DFT results

## Pb$_{2}$Si$_{3}$C$_{5}$ in P3m1, No. 156, constrained to the Sn$_{2}$Si$_{3}$C$_{5}$ lattice
HSE06 hybrid DFT results
calculated E$_{g}$: 1.21 eV

## MnGe$_{3}$S$_{2}$Se$_{2}$ in Imm2, No. 44, ε$_{biax}$ = -3% in the (001) plane
DFT (PBE) results
calculated E$_{g}$: 0.00 eV

## Bi$_{2}$O$_{2}$Se in I4/mmm, No. 139
GW (G0W0 from PBE) results
calculated E$_{g}$: 0.93 eV

## SnPbGe2 in Pmm2, -0.8% uniaxial strain along [001]
DFT (PBE) results
calculated E$_{g}$: 0.00 eV

## Y$_{4}$P$_{3}$F$_{3}$ in P2/m, No. 10
PBE0@PBE results
calculated E$_{g}$: 1.44 eV

## spinel CdIn2O4 in Fd-3m
RPBE results
calculated E$_{g}$: 0.85 eV

## InAlN2 in Cm, +1.2% biaxial strain in the (100) plane
DFT (PBEsol) results
calculated E$_{g}$: 1.10 eV
experiment: Al0.5In0.5N (alloy, wurtzite, P63mc): optical gap = 2.56 eV (film, sputtered on sapphire, degenerate n-type 10^20-10^21 cm-3, Burstein-Moss shifted)

## Mg$_{2}$SnBr$_{6}$, atomically thin sheet, both in-plane lattice constants changed by +0.8%
DFT (PBE) results
calculated E$_{g}$: 2.95 eV